DFT results

1. grain-boundary Pd in fcc Cu (Σ9 asymmetric tilt, planes (111)/(-1-15), axis [1-10]), solute coverage of one atom per 1.00 nm²: DFT (PBEsol) (remark: the same calculation in r2SCAN missed its lab check) minimum segregation energy over all sites, relative to a substitutional site in bulk Cu (negative if bound) -0.25 eV
2. ruthenium at the coincidence-lattice interface between the (111) face of Cu and the (110) face of W, on the Cu site 3.1 Å from the interface, 1 solute atom per 1.11 nm², 10:8 surface cell match, 5.3° rotation, W strained by -0.3% and -2.3%: r2SCAN meta-GGA (remark: not checked against measurements; an idealized interface, with no sites tried inside the W) ΔE_seg (bulk Cu substitutional reference, negative = exothermic segregation) 0.01 eV
3. interfacial Pt in the Cu(111)/N-TaN(0001) coincidence interface (N-terminated TaN, WC structure type), interfacial solute density of one atom per 0.66 nm², 4:3 surface cells in coincidence at 30°, TaN side strained by -0.6% and -0.6%: RPBE (remark: not checked against measurements; an idealized interface, with no sites tried inside the TaN) minimum segregation energy over all sites, relative to a substitutional site in bulk Cu (negative if bound) -0.04 eV
4. As impurity at the coincidence-matched Cu(111)/Ta(110) (bcc) heterointerface, 0.78 nm² of interface per solute atom, supercell with 14:10 surface cells, rotation angle 10.2°, in-plane strains in Ta of 3.1% and -2.7%: DFT (PBEsol) (remark: not checked against measurements; an idealized interface, with no sites tried inside the Ta) minimum segregation energy over all sites, relative to a substitutional site in bulk Cu (negative if bound) -0.56 eV
5. Sb at the Cu/TiN coincidence phase boundary with (111) planes facing each other and N-terminated TiN, substituting on the most compressed Cu site, one solute atom per 0.66 nm², matched at 4:3 surface cells, rotated by 30°, TiN strained by -2.4% and -2.4%: r2SCAN meta-GGA (remark: not checked against measurements; an idealized interface, with no sites tried inside the TiN) ΔE_seg (bulk Cu substitutional reference, negative = exothermic segregation) 0.56 eV
6. niobium at the coincidence-lattice interface between the (111) face of Cu and the (0001) face of Ru, most compressed Cu site substituted, 0.72 nm² of interface per solute atom, supercell of 13:12 surface unit cells, rotated 16.1°, strain on Ru -2.7% and -2.7%: r2SCAN meta-GGA (remark: not checked against measurements; an idealized interface, with no sites tried inside the Ru) ΔE_seg (bulk Cu substitutional reference, negative = exothermic segregation) -0.18 eV
7. Au segregant at the O-terminated Cu(111)/SiO2(0001) coincidence interface (SiO2 as α-quartz), substituting on the most compressed Cu site, one solute atom per 0.66 nm², matched at 4:1 surface cells, rotated by 0°, SiO2 strained by 2.8% and 2.8%: r2SCAN meta-GGA (remark: not checked against measurements; an idealized interface, with no sites tried inside the SiO2) ΔE_seg (bulk Cu substitutional reference, negative = exothermic segregation) 0.14 eV
8. titanium at the coincidence-lattice interface between the (111) face of Cu and the (110) face of Mo, most compressed Cu site substituted, 1.11 nm² of interface per solute atom, supercell of 10:8 surface unit cells, rotated 5.3°, strain on Mo 0.3% and -1.7%: r2SCAN meta-GGA (remark: not checked against measurements; an idealized interface, with no sites tried inside the Mo) ΔE_seg (bulk Cu substitutional reference, negative = exothermic segregation) -0.10 eV
9. yttrium at the coincidence interface joining the (111) face of copper to the tantalum-terminated (0001) face of trigonal Ta2N, interfacial solute density of one atom per 0.72 nm², 13:9 surface cells in coincidence at 13.9°, Ta2N side strained by -1.2% and -1.2%: r2SCAN meta-GGA (remark: not checked against measurements; an idealized interface, with no sites tried inside the Ta2N) minimum segregation energy over all sites, relative to a substitutional site in bulk Cu (negative if bound) -0.29 eV
10. Mg at the coherent Cu(111)–2 ML h-BN interface, substituting on the most compressed Cu site, one solute atom per 0.66 nm², matched at 1:1 surface cells, rotated by 0°, BN strained by 0.7% and 0.7%: r2SCAN+rVV10 (remark: not checked against measurements; an idealized interface, with no sites tried inside the BN) ΔE_seg (bulk Cu substitutional reference, negative = exothermic segregation) -0.03 eV
11. In dopant at the coincidence-site-lattice interface between Cu(111) and two stacked graphene sheets, solute density one per 0.66 nm², 12:13 coincidence cell, 16.1° rotation, graphene strained by -1.5% and -1.5%: RPBE+D4 (remark: not checked against measurements; an idealized interface, with no sites tried inside the graphene) minimum segregation energy over all sites, relative to a substitutional site in bulk Cu (negative if bound) -1.13 eV